Calculated properties

Li2SiF6 (P-31m, No. 162), on the lattice of Li2TiF6; GGA-PBEsol; one-third of the trace of the high-frequency dielectric tensor: 2.021; static refractive index n(0) averaged over directions: 1.422; birefringence Δn (n_e − n_o): 0.006
ordered MgS0.5Te0.5 (P3m1, No. 156); PET-OMAD-S (machine-learned potential); cell volume per atom: 27.5 A^3/atom
LiSrCuF6 (P312, No. 149), +1.5% uniaxial strain along [1-100]; GGA-PBEsol; total magnetic moment per atom: 0.22 μB per atom
SrMg2H6 (P4/mmm); MS2; cell volume per atom: 12.7 A^3/atom
Ga4P3N (R3m, No. 160); HSE (remark: doubtful: it includes the strain energy of another functional's geometry); E_form: -0.32 eV per atom
Mn5Ru (Cmmm, No. 65); GGA-PBEsol (remark: doubtful); density of states within about 0.2 eV of the Fermi energy: 1.168 states/eV per atom; spin polarisation near the Fermi level: -5.66 %; polycrystalline shear modulus in the Voigt-Reuss-Hill approximation: 118.7 GPa; aggregate Young's modulus Y (VRH): 291.3 GPa; maximum local spin moment: 1.894 μ_B; Poisson's ratio (Voigt–Reuss–Hill average): 0.227
ZrWS4 (P-6m2, No. 187); r²SCAN+SOC; calculated E_g: 0.00 eV
ZrNbSi2Sb2 (P4mm, No. 99); PET-OMat-S (machine-learned potential); elastic stiffness coefficient c44: 91.02 GPa; Poisson's ratio (Voigt–Reuss–Hill average): 0.212; polycrystalline longitudinal elastic wave velocity v_l: 5.690 km s⁻¹; transverse sound velocity v_t of the polycrystalline aggregate: 3.440 km s⁻¹; elastic Debye temperature θ_D: 420.6 K